Simulation summary

Task: estimate the DFT-LDA result for tetragonal MgIn3 in #139.
Answer: bulk modulus B 47 GPa

Q: What does GGA-PBEsol give for tetragonal SrTiN2 in #129 (remark: doubtful)?
A: The conduction-band effective mass is 0.21 m_e.

Q: What does PBE+D3 give for rhombohedral zinc silicon nitride in #160 (remark: without LO-TO splitting)?
A: The maximum zone-center phonon frequency (no LO-TO splitting) is 999 cm-1.

Task: estimate the DFT-LDA result for Mo3SnS8 in Imm2 (+2.25% biaxial strain in the (010) plane, other dimensions held).
Answer: DOS within ~0.4 eV of E_F 0.235 states/eV per atom

Task: estimate the DFT-LDA result for a sheet of CaCl2 (+2.4% biaxial strain in its plane).
Answer: theoretical minimum direct energy gap 5.746 eV

Task: estimate the MACE-MPA-0 (machine-learned potential) result for tetragonal AlInMnNi in #123 (+1% biaxial strain in the (001) plane).
Answer: E_strain 0.850 meV atom⁻¹ and direction-averaged in-plane stress σ_ip (positive for tension) 0.921 GPa

Q: What does LAK give for CaS in Fm-3m (on the lattice of SrS) (remark: without LO-TO splitting)?
A: The maximum zone-center phonon frequency (no LO-TO splitting) is 148 cm-1.

Q: What does PW91 give for a sheet of Hf6S10TeSe (+1% biaxial strain in its plane) (remark: doubtful)?
A: The valence band maximum below the vacuum level is 6.00 eV.

Q: What does SevenNet-l3i5 (machine-learned potential) give for monoclinic Mg3CdNi2Te6 in #6?
A: The lowest optical-branch frequency at the BZ center (negative for an imaginary mode) is 26.63 cm-1.

Task: estimate the GGA-PBE result for tetragonal HfZrGeSiO8 in #82 (+1.6% biaxial strain in the (001) plane, other dimensions held) (remark: doubtful).
Answer: hole effective mass (harmonic mean over directions) 1.593 m_e

Task: estimate the MACE-MPA-0+D3(BJ) (machine-learned potential) result for rhombohedral Bi3SbTe6 in #160 (-1% biaxial strain in the (0001) plane).
Answer: V/N 33.0 A^3/atom

Q: What does GGA-PBEsol give for rhombohedral Li16TaNbP8O in #146 (+0.5% biaxial strain in the (0001) plane)?
A: The E_strain is 0.119 meV atom⁻¹ and the direction-averaged in-plane stress σ_ip (positive for tension) is 0.426 GPa.

Task: estimate the PET-MAD-S 1.6+D3(BJ) (machine-learned potential) result for trigonal ZrHf2S4Se2 in #156 (+1% biaxial strain in the (0001) plane).
Answer: E_strain 2.219 meV atom⁻¹ and direction-averaged in-plane stress σ_ip (positive for tension) 1.481 GPa

Q: What does PBE+U give for monoclinic V2Ni2AgO8 in #14?
A: The formation energy per atom is -1.70 eV per atom.

Q: What does EAM (force field) give for orthorhombic TaNi3 in #59 (-3.6% uniaxial strain along [010], other dimensions held)?
A: The E_strain is 20.55 meV atom⁻¹ and the uniaxial normal stress (compression negative) is -16.13 GPa.

Q: What does EAM (force field) give for rhombohedral Ta3WMo3 in #160 (remark: without LO-TO splitting)?
A: The maximum zone-center phonon frequency (no LO-TO splitting) is 228 cm-1.